amorphous Ga-Zn oxide (Ga:Zn = 5:1), nearest metal to an H on metal at interstitial H (charge -1) | r2SCAN ΔSCF (remark: not checked against measurements; a learned potential made the glass; some sites include a lasting rearrangement of the glass; most sites probably have a lower form) | Ga 2p binding energy shift scatter (1σ, 26 sites where the selected atom is Ga) 0.28 eV | Zn 2p binding energy shift scatter (1σ, 6 sites where the selected atom is Zn) 0.31 eV
theta-aluminum(III) oxide (C2/m, #12), Al vacancy adjacent to an interstitial H atom, charge +1, spin 3/2, on the Al site with 4 O at a mean 1.77 Å, about Cs symmetry, nucleus: Al with 6 O at 1.84 to 1.96 Å, part of the defect, 3.49 Å from the atom with the most spin | HSE06 hybrid DFT (remark: the isotropic part lacks core polarization) | ²⁷Al Fermi contact coupling A$_{iso}$ -20.3 MHz | axial part b of the aluminum-27 hyperfine interaction (A∥ = A$_{iso}$ + 2b) 0.41 MHz
the reaction CH3CH2OH* → CH2CH2OH* + H* on Ru(0001) precovered with 5.9 CH3 per nm², 1.02 nm² cell | harmonic transition-state theory on r2SCAN+rVV10//rev-vdW-DF2 (remark: the same calculation in rev-vdW-DF2 missed its lab check on clean surfaces' barriers) | log10 of the rate constant of the forward reaction in s⁻¹ at 200 °C 5.4 | log10 of the rate constant of the forward reaction in s⁻¹ at 300 °C 6.5 | log10 of the rate constant of the forward reaction in s⁻¹ at 400 °C 7.3 | log10 of the reverse rate constant in s⁻¹ at 300 °C, per site at unit coverages 4.8 | log10 of the reactive sticking probability at 300 °C, assuming no blocking by the layer -5.6
gas-phase oxidative addition Rh(EtCp) + HF → RhH(EtCp)F | PW6B95-D3(BJ)//ωB97X-D3(BJ) (remark: the same calculation in ωB97M-V missed its lab check on activation energies) | H(TS) − H(separated reactants) at 298 K on the singlet (S = 0) surface 14.5 kJ/mol
cubic gallium monoarsenide, As vacancy adjacent to an interstitial H atom, net spin 1 μB at charge -1 and 0 μB at charge -2 | HISS (remark: one charge is never the lowest (negative U); the same atoms are lower as another defect; one vibration describes it poorly; such values missed their lab check) | effective phonon energy at charge -1, -1/-2 configuration coordinate 11 meV | S (q = -2, from the q = -1 geometry) 64 | effective phonon energy at charge -2, -1/-2 configuration coordinate 13 meV
initially bare 4H-SiC(11-20), after adsorbing 14.9 H per nm², 1.07 nm² cell | r2SCAN+rVV10 (remark: this method missed its lab check on level shifts) | shift of the vacuum level from the unmodified surface, relative to the potential deep in the slab -0.95 eV
C on Si's site near the interface of SiO2 on 4H-SiC(1-100), 0.3 Å into the 4H-SiC from interface 2, at a site bonded to 3 C + 1 O | HSE06 hybrid DFT (remark: one site in one model) | total spin moment in charge state 0 0.00 μ_B | length of the shortest bond formed by the C atom, with O, charge state 0 1.449 Å | IAO charge on the carbon atom (q = 0) 0.28 e
diethylzinc on bare ZrN(100), coverage 0.73 per nm², intact | rev-vdW-DF2 (remark: the same calculation in r2SCAN+rVV10 missed its lab check) | energy of adsorption, negative when adsorption is favorable -1.31 eV
O in-diffusion at the Si/Ti-terminated C54-TiSi$_{2}$(131) surface, axes a < b < c, 1.4 O atoms/nm², from its most stable site on the surface to that up to 2.15 Å deep | BEEF-vdW on rescaled rev-vdW-DF2 geometries (remark: not checked against measurements) | E$_{a}$ (overall, without ZPE) 2.32 eV
single Cr adatom on clean Si(100)-p(2×2) with buckled dimers | DFT (PBEsol) (remark: the same calculation in r2SCAN+rVV10 missed its lab check on barriers; the adatom is metastable, as it's lower once it enters or rearranges the surface; probably depends on the cell's size) | adatom migration barrier for hopping in the most favorable direction 0.621 eV
monoclinic hafnium(IV) oxide, Pd substituting for Hf, charge -1, spin 1/2, about C1 symmetry | PBEsol on HSE06 geometries | total hafnium spin population 0.04 electrons | total oxygen spin population 0.38 electrons | total palladium spin population 0.58 electrons
α-cristobalite SiO2(101) with 4.9 single silanols per nm², band of the rock of CH3 bonded to N (mixed with the antisymmetric N-C stretch of CH3 bonded to N; the 3rd highest in wavenumber of 3 such; 2 modes per cell) at the reacting site after the step Hf-O-H* + Hf(NMe2)4 → Hf-O-Hf(NMe2)3* + HNMe2 (earlier: HfCl4 binds at O-H and loses Cl as HCl, then H2O replaces the grafted group's Cl with OH, releasing HCl (three times)), 1.6 nm² cell | r2SCAN+rVV10 (remark: the product may have lower forms) | contribution of the assigned motion to the band 73 %
cubic Y2O3 (Ia-3), interstitial H next to interstitial O, charge +1, C1 symmetry | PBEsol at r2SCAN's lattice (remark: the structure may be metastable in r2SCAN) | bond length r(H–O) in the defect centre 1.009 Å | d(H···O) from the defect H to the closest acceptor it faces 1.829 Å | O-O bond distance at the defect site 1.471 Å
gas-phase abstraction WH2Cp2 + Br → WHCp2 + HBr | r2SCAN-D4//ωB97X-D3(BJ) (remark: the same calculation in ωB97M-V missed its lab check on transition metals' reaction enthalpies; strong spin-orbit coupling is left out) | enthalpy change of the reaction at 298 K -64.1 kJ/mol
YF3(010), ligand transfer F* + Sn(acac)2 → acac* + SnF(acac), which hands acac to a top Y atom (originally bonded to 8 F), 1.66 nm² cell | r2SCAN+rVV10 (remark: not checked against measurements) | energy of the most stable bound configuration located relative to reactants at infinite separation -1.80 eV | ΔE from the most strongly bound state found to the isolated products 1.54 eV
amorphous In-Ga oxide (In:Ga = 3:1), In atom (bonded to 5 O; 3.47 Å from the defect) at an O vacancy (charge +2; the missing O was bonded to 4 In; nearest metals In at 2.5 Å, In at 2.6 Å, In at 2.7 Å, In at 2.8 Å and Ga at 2.9 Å) | r2SCAN meta-GGA (remark: such values missed their lab check, which had only other elements; a learned potential made the glass) | C_Q (e²qQ/h) of ¹¹⁵In -144 MHz | quadrupole asymmetry parameter η 0.27
gas-phase reaction Ir[MeC(NMe)2](CO)$_{2}$ + OH → Ir(CH$_{3}$NC(CH$_{3}$)NCH$_{2}$)(CO)$_{2}$ + H$_{2}$O, Me-amd: N,N'-dimethylacetamidinate | PBE0-D3(BJ)//ωB97X-D3(BJ) (remark: the same calculation in ωB97M-V missed its lab check on transition metals' reaction enthalpies) | enthalpy change of the reaction at 298 K -124.8 kJ/mol
gaseous Al(MeCp)Me2, name: dimethyl(methylcyclopentadienyl)aluminium | binary-encounter-Bethe (BEB) theory on G0W0 levels//ωB97X-D3(BJ) (remark: not checked against measurements) | rate coefficient for ionization by electron impact (Maxwell–Boltzmann distribution, k_BT_e = 2 eV) 9.2e-16 m³/s | rate coefficient for ionization by electron impact (Maxwell–Boltzmann distribution, k_BT_e = 3 eV) 6.4e-15 m³/s | rate coefficient for ionization by electron impact (Maxwell–Boltzmann distribution, k_BT_e = 5 eV) 3.8e-14 m³/s | rate coefficient for ionization by electron impact (Maxwell–Boltzmann distribution, k_BT_e = 10 eV) 1.8e-13 m³/s
polar orthorhombic (Pca21) Hf$_{0.5}$Zr$_{0.5}$O$_{2}$ with Tb on 6.25% of the cation sites and compensating vacancies on 1.56% of the O sites, stress-free, one quasi-random Hf15Zr15Tb2O63 cell, lowest unconstrained path found for polarization reversal in 32 formula units | r2SCAN+rVV10 (remark: not checked against measurements) | ferroelectric switching barrier 42.0 meV per formula unit
amorphous In-Zn oxide (In:Zn = 2:1), In atom (bonded to 5 O; to 6 O without the defect; 1.80 Å from the defect) at an O vacancy with one H 3.7 Å away (charge -1; as H on metal; the missing O was bonded to 1 In and 2 Zn; the metals nearest to the vacant site are Zn at 1.7 Å, In at 1.8 Å, Zn at 1.8 Å, Zn at 3.0 Å and In at 3.4 Å) | HSE06 on r2SCAN geometries (remark: such values missed their lab check, which had only other elements; a learned potential made the glass; it may ionize in a larger cell; metals trap two of the electrons, and in HSE06 such forms are almost never as stable as charge +1) | C_Q (e²qQ/h) of ¹¹⁵In 191 MHz
CH3CHNCH3 adsorbed on Al-terminated NiAl(100) | rev-vdW-DF2 (remark: this method missed its lab check on binding energies) | ΔG$_{ads}$ (harmonic approximation, 200 °C, 10 Pa) -1.07 eV | ΔG$_{ads}$ (harmonic approximation, 300 °C, 10 Pa) -0.78 eV | ΔG$_{ads}$ (harmonic approximation, 400 °C, 10 Pa) -0.50 eV
the gas-phase ligand exchange NbHCl4 + BH3 → NbH2Cl3 + BH2Cl | ωB97X-D3(BJ) | ΔS of reaction at 1 bar and 298 K 30.0 J/(mol K) | ZPE contribution to the enthalpy of reaction -0.7 kJ/mol
the Pd adatom on Si-terminated MnP-type PdSi(100), ideal cut | PBEsol + transition-state theory with r2SCAN vibrations (remark: the same calculation in r2SCAN missed its lab check on pure metals' adatoms; its lowest form is Pd on Si's site plus Si adatom; a lower path may exist; a lower form of the defect may exist; may not be converged with the cell's size; another, rearranged cut of this plane is lower; this ideal face wouldn't be stable in equilibrium) | log10 of the surface-defect hopping diffusivity in cm²/s at 300 °C, transverse to [010] -6.9 | decimal logarithm of the thickness-weighted surface mass diffusivity δD in cm³/s at 100 °C, across [010], in the stoichiometric crystal -26.1 | decimal logarithm of the thickness-weighted surface mass diffusivity δD in cm³/s at 300 °C, across [010], in the stoichiometric crystal -20.6 | decimal logarithm of the thickness-weighted surface mass diffusivity δD in cm³/s at 400 °C, across [010], in the stoichiometric crystal -19.1
Mo_Al near the interface of monolayer MoS$_{2}$ capped with amorphous Al$_{2}$O$_{3}$, 2.9 Å into the amorphous Al2O3 from interface 1, at a site bonded to 4 O | HSE06+D3(BJ) (remark: one site in one model) | total spin moment in charge state +1 2 μ_B | length of the shortest bond formed by the Mo atom, with O, charge state +1 1.860 Å | IAO charge on the molybdenum atom (q = +1) 1.64 e | highest Hirshfeld atomic spin density, on Mo, q = +1 1.59 μ_B
wurtzite aluminium nitride, Hf substituting for Al adjacent to Y substituting for Al, charge 0, spin 1/2, about C1 symmetry, nucleus: Y with 5 N at 2.16 to 2.99 Å, part of the defect, 3.1 Å from the atom with the most spin | HSE06 hybrid DFT | Voronoi spin population of the atom 0.217 electrons | l = 0 projected spin population in the atom's PAW sphere 0.006 electrons | l = 1 component of the spin population in the atom's PAW sphere 0.073 electrons | N$_{d}$↑ − N$_{d}$↓ in the atom's PAW sphere 0.131 electrons | f-electron spin density integrated over the atomic PAW sphere 0.011 electrons
bare (100)-oriented copper surface, surface Cu atom (bonded to 8 Cu, and to Al of the adsorbate; level with the adsorbate-free surface's top heavy atom; one of 3 alike) beside the adsorbed product of the step AlMe3 → AlMe2* + Me*, coverage 0.99 per nm² | r2SCAN ΔSCF on r2SCAN+rVV10 geometries (remark: its lab check passed, but had no case like this; the product may have lower forms) | Cu 2p3/2 core-level binding energy (CLBE, Fermi-level reference, aligned to one measured peak) 932.76 eV | Cu 2p3/2 relative binding energy (substrate line set to zero) -0.04 eV | initial-state contribution to the Cu 2p3/2 core-level shift relative to the substrate peak -0.16 eV | final-state (screening) contribution to the Cu 2p3/2 binding energy shift from the substrate line 0.12 eV
anatase TiO$_{2}$ supercell of 16 formula units with 1 Pb and 2 Ta substituting for Ti, lowest arrangement found, stress-free, space group P1, the ideal anatase cell's axes a ≤ b | DFT-LDA (remark: not checked against measurements; the cell is polar, so this may be a frozen ferroelectric's response; includes local shifts around the defects) | ionic polarisation (point-charge model, formal valences) 3.5 μC cm⁻²
transition state for gas-phase abstraction from SiCl(CH$_{3}$)$_{3}$ by atomic bromine to give SiCl(CH$_{2}$)(CH$_{3}$)$_{2}$ and HBr, doublet path | ωB97X-D3(BJ) | C-H distance (breaking bond) 1.81 Å | C–H Mayer BO (bond being broken) 0.16 | forming Br–H bond length 1.47 Å | MBO of the forming Br–H bond 0.86
rutile SnO2 (P42/mnm), Pd on Sn's site, net spin 1 μB at charge +1 and 0 μB at charge 0 | DD-r2SCAN (remark: such values missed their lab check) | Franck–Condon shift d$_{FC}$ in charge state +1, from the geometry of charge state 0 0.94 eV | S (q = +1, from the q = 0 geometry) 27 | effective phonon energy at charge +1, +1/0 configuration coordinate 28 meV | Franck–Condon shift d$_{FC}$ in charge state 0, from the geometry of charge state +1 1.10 eV | S (q = 0, from the q = +1 geometry) 28 | effective phonon energy at charge 0, +1/0 configuration coordinate 33 meV
gaseous MoCl2(NCMe)2, name: bis(acetonitrile)dichloromolybdenum | r2SCAN-D4//ωB97X-D3(BJ) (remark: not checked against measurements) | vertical photodetachment energy of the anion in its rearranged form 2.89 eV
reaction Mo((CH3)3CN)2(N(CH3)2)2* → Mo((CH3)3CN)2(CH3NCH2)(N(CH3)2)* + H* on Mo/Si-terminated tetragonal MoSi2(110) | optB88-vdW//rev-vdW-DF2 (remark: this method puts whole depositions too far uphill) | surface reaction energy ΔE, each adsorbate in its own cell 0.15 eV
baddeleyite (zirconium(IV) oxide), Cl substituting for O adjacent to an interstitial H atom, charge -1, at a 3-fold site of O, C1 symmetry, local vibrational mode: the highest of 3 | HSE06 at r2SCAN's lattice | harmonic vibrational frequency (72-site supercell, single k-point) 1548 cm^-1